Computed values

Formula	Symmetry	Functional	Result
V3O7(OH)	P21/m	r2SCAN+rVV10	in-plane m_e* 1.9 m₀; density-of-states mass of conduction electrons 4.3 m₀; effective density of states in the conduction band at 300 K 2.2e+20 per cm³; E_CB2 − E_CB1 0.09 eV; hole mass 4.4 m₀; effective hole mass in the layer plane 4.4 m₀
InCrSe3	P21/m	r2SCAN+rVV10	in-plane m_e* 0.74 m₀; density-of-states mass of conduction electrons 1.6 m₀; effective density of states in the conduction band at 300 K 5.1e+19 per cm³; separation between the lowest conduction band and the next one of the same spin 0.00 eV; hole mass 0.70 m₀; effective hole mass in the layer plane 1.9 m₀
LiH2SI	Pmma	r2SCAN+rVV10	in-plane m_e* 0.95 m₀; density-of-states mass of conduction electrons 0.65 m₀; effective density of states in the conduction band at 300 K 1.3e+19 per cm³; E_CB2 − E_CB1 0.16 eV; hole mass 1.4 m₀; effective hole mass in the layer plane 1.1 m₀
TlAcI4	C2/m	r2SCAN+rVV10	in-plane m_e* 0.79 m₀; density-of-states mass of conduction electrons 1.5 m₀; effective density of states in the conduction band at 300 K 4.6e+19 per cm³; E_CB2 − E_CB1 1.12 eV; hole mass 1.5 m₀; effective hole mass in the layer plane 1.3 m₀